When R-stacked bilayer WS₂ halfway between the AbA BcB and AbA CaC stackings (biaxially strained by -1%, stacking written from the bottom layer up, anion sites capitalized) is calculated with LDA (remark: not checked against measurements), the energy relative to AbA BcB stacking is 16.85 meV per unit cell and the interlayer spacing between the facing atomic planes is 3.098 Å. We ran r²SCAN+rVV10 on a bilayer of MoSSe (Se-Mo-S from the bottom) on MoSe2 in AbA AbA stacking (atomic planes listed from the bottom, A/B/C for anions, layers strained to share one in-plane unit cell) (remark: not checked against measurements) and found that its energy relative to AbA BcB stacking is 67.50 meV per unit cell, its interlayer spacing between the facing atomic planes is 3.874 Å and its electrostatic potential step (vacuum above minus below) is -724.8 mV. When a bilayer of H-MoSTe (S-Mo-Te from the bottom) on WSe2 midway between AbA BcB and AbA CaC stacking (atomic planes listed from the bottom, A/B/C for anions, layers strained to share one in-plane unit cell) is calculated with rev-vdW-DF2 in Quantum ESPRESSO on VASP's geometries (remark: not checked against measurements; sensitive to the choice of valence shells), the energy relative to AbA BcB stacking is 21.02 meV per unit cell. When R-stacked bilayer MoS₂ halfway between the AbA BcB and AbA CaC stackings (biaxially strained by -2%, stacking written from the bottom layer up, anion sites capitalized) is calculated with HSE06-D3(BJ) on r²SCAN+rVV10 geometries (remark: not checked against measurements; sensitive to the layer spacing, which this method didn't relax), the energy relative to AbA BcB stacking is 23.95 meV per unit cell. When a parallel bilayer of H-MoTe2 midway between AbA BcB and AbA CaC stacking (biaxially strained by -4%, stacking written from the bottom layer up, anion sites capitalized) is calculated with LDA (remark: not checked against measurements), the energy relative to AbA BcB stacking is 20.03 meV per unit cell and the interlayer spacing between the facing atomic planes is 3.608 Å. We ran r²SCAN+rVV10 on a bilayer of WSSe (Se-W-S from the bottom) on MoSSe (S-Mo-Se from the bottom) with its upper layer shifted 5/12 of the cell's long diagonal from AbA AbA stacking (sites lettered from the bottom, anions in capitals, strained to a common lattice, AbA BcB is at 1/3) (remark: not checked against measurements) and found that its energy relative to AbA BcB stacking is 7.16 meV per unit cell, its interlayer spacing between the facing atomic planes is 3.379 Å and its electrostatic potential step (vacuum above minus below) is 30.7 mV. When a parallel bilayer of MoSe2 with its upper layer shifted 1/6 of the cell's long diagonal from AbA AbA stacking (at +2% biaxial strain, sites lettered from the bottom, anions in capitals, AbA BcB is at 1/3) is calculated with r²SCAN+rVV10 (remark: not checked against measurements), the energy relative to AbA BcB stacking is 49.46 meV per unit cell, the interlayer spacing between the facing atomic planes is 3.601 Å and the electrostatic potential step (vacuum above minus below) is -8.9 mV. We ran LDA on the on-top (AbA AbA) configuration of parallel double-layer WSe₂ (biaxially strained by +4%, stacking written from the bottom layer up, anion sites capitalized) (remark: not checked against measurements) and found that its energy relative to AbA BcB stacking is 82.72 meV per unit cell and its interlayer spacing between the facing atomic planes is 3.801 Å.